## BeAl2Te4 (I-4)
HSE06 results
E$_{form}$: -0.55 eV per atom

## Nb18VGa11 (C2)
PBEsol results
E$_{form}$: -0.32 eV per atom

## CrHf$_{7}$O$_{16}$ (P1, no. 1)
r²SCAN0 results
E$_{form}$: -3.60 eV per atom

## calcium metavanadate (C2/m, no. 12)
r²SCAN results
E$_{form}$: -2.81 eV per atom
expt.: formation enthalpy = -2329.3 kJ/mol (single crystal, 298 K)

## Li$_{3}$Nd$_{3}$Mo$_{2}$O$_{12}$ (Ia$\bar{3}$d, no. 230)
r²SCAN results
E$_{form}$: -2.83 eV per atom

## SrGa2(SeO3)4 (P-1)
HSE06 results
E$_{form}$: -1.38 eV per atom

## KPrF$_{4}$ (Pnma, no. 62)
r²SCAN+rVV10 results
E$_{form}$: -4.03 eV per atom

## PbGeS2 (R3m)
r²SCAN+rVV10 results
E$_{form}$: -0.39 eV per atom

## Sr$_{3}$Zn$_{4}$Ge$_{4}$ (Immm, no. 71)
r²SCAN results
E$_{form}$: -0.53 eV per atom

## Sc$_{3}$Si$_{5}$ (P$\bar{6}$2m, no. 189)
r²SCAN+rVV10 results
E$_{form}$: -0.65 eV per atom
expt.: Sc3Si5 (AlB2 type, P6/mmm): formation enthalpy = -569 kJ/mol (298 K)

## NbNiGe (Pnma)
r²SCAN results
E$_{form}$: -0.53 eV per atom

## ZnIn$_{2}$SiAs$_{4}$ (I$\bar{4}$2m, no. 121)
r²SCAN+rVV10 results
E$_{form}$: -0.29 eV per atom